| crystal | symmetry | case | theory | remark | result | measured |
|---|---|---|---|---|---|---|
| rhombohedral PbSnSbBi | R3m | under 0.5 GPa | r2SCAN+rVV10 | - | density of states within about 0.2 eV of the Fermi energy 0.505 states/eV per atom; ⟨v_F⟩ 7.102 10⁵ m/s | - |
| orthorhombic TiMoSi4 | Amm2 | under biaxial strain of -2.4% in the (100) plane | SCAN | - | density of states within about 0.2 eV of the Fermi energy 0.592 states/eV per atom | - |
| zinc-blende CuCl | F-43m | - | GFN1-xTB (tight binding) | - | Voigt–Reuss–Hill shear modulus 12.66 GPa; Hill Young's modulus E_H 35.47 GPa; E − E_WZ -5.03 meV/atom; isotropic Poisson ratio (VRH) 0.401; polycrystalline P-wave velocity 4.412 km s⁻¹ | shear modulus 8.9 GPa, Young's modulus 24.8 GPa, Poisson's ratio 0.396 (zincblende, Hill average from single-crystal stiffnesses, ultrasonic pulse), longitudinal speed of sound 3.512 km/s (zincblende, Hill average from single-crystal stiffnesses, ultrasonic pulse) |
| NaCl-type TbN | - | - | PBE | without LO-TO splitting | highest optical phonon frequency at Γ 249 cm-1 | - |
| hexagonal Mg2Ti3O8 | P63mc | -1.5% uniaxial strain parallel to [0001] | rigid-ion Morse (force field) | - | volume per atom 11.1 Å3/atom | - |
| orthorhombic Ta2NbTiSi4 | Pmm2 | - | LAK | - | density of states within about 0.2 eV of the Fermi energy 0.394 states/eV per atom | - |
| monoclinic ordered In0.375Al0.625Sb | Cm | - | PBEsol | - | electron band mass 0.05 m0 | - |
| trigonal Ga2AlAs3 | P3m1 | - | SevenNet-l3i5 (machine-learned potential) | without LO-TO splitting | highest optical phonon frequency at Γ 338 cm-1 | - |
| tetragonal ordered CrS0.5Se0.5 | P4mm | - | LDA | - | density of states within about 0.2 eV of the Fermi energy 0.882 states/eV per atom; ⟨v_F⟩ 2.253 10⁵ m/s; spin polarization P close to the Fermi level 40.53 %; maximum spin magnetic moment on a single atom 0.303 μB | - |
| tetragonal Mo5Ge3 | I4/mcm | - | PBE | - | formation energy from the elements -0.11 eV atom⁻¹ | - |
| tetragonal BaTiO3 | P4mm | at 4 GPa | GLLB-SC | - | calculated direct band gap 4.096 eV | BaTiO3 (P4mm) at ambient pressure: smallest direct gap 3.05 eV (298 K, optical absorption) |
| tetragonal BiOBr | P4/nmm | - | HSE06@PBE | - | calculated direct band gap 3.268 eV | smallest direct gap 3.0 eV (293 K, optical absorption) |
| cubic Mg2CeLa | Fm-3m | under biaxial strain of +1% in the (001) plane | PBEsol | - | ρ_calc 4.738 g/cm^3; mean nearest-neighbor separation 3.341 Å; shortest center-to-vertex distance in the Mg coordination polyhedron 3.341 Å; longest Mg–neighbour distance in the first coordination sphere 3.341 Å; strain perpendicular to the (001) plane -1.280 % | - |
| orthorhombic Ta2O5 | Pmm2 | - | PBEsol | - | formation energy from the elements -2.87 eV atom⁻¹ | Ta2O5 (phase not stated): formation enthalpy -489 kcal/mol (298 K) |
| Rb3Sr | Pm-3m | - | MACE-MPA-0 (machine-learned potential) | - | volume per atom 81.3 Å3/atom | - |
| monoclinic ordered In0.5Al0.5GaS3 | Cm | - | MACE-MPA-0 (machine-learned potential) | - | K_0 59 GPa | - |